{"formula": "H/Si(100)-(2×1) at 1 ML coverage (one H on each dimerized Si)", "case": "band of the bend of SiH bonded to three Si (2 modes per cell) at the reacting site after the step Si-H* + HfBr4 → Si-HfBr3* + HBr, 1.2 nm² supercell", "xc": "r2SCAN+rVV10", "remark": "the product may have lower forms", "min. harmonic freq. in the band [cm-1]": 610, "maximum harmonic wavenumber among the band's modes [cm-1]": 619}
{"formula": "a-SiO2 terminated by OH at an areal density of 4.1 nm⁻²", "case": "band of the antisymmetric deformation of CH3 bonded to N (the lower in wavenumber of 2 such; 2 modes per cell) at the reacting site after the step O-H* + O-Hf(NEtMe)3* → (O)2Hf(NEtMe)2* + HNEtMe (earlier: Hf(NEtMe)4 binds at O-H and loses NEtMe as HNEtMe), 1.5 nm² supercell", "xc": "r2SCAN+rVV10", "remark": "such values missed their lab check in r2SCAN+rVV10; one small patch, and a learned potential made the glass; the product may have lower forms", "min. harmonic freq. in the band [cm-1]": 1446, "maximum harmonic wavenumber among the band's modes [cm-1]": 1458, "harmonic IR band position for out-of-plane polarization [cm-1]": 1458, "harmonic IR band position for light polarized parallel to the surface [cm-1]": 1452}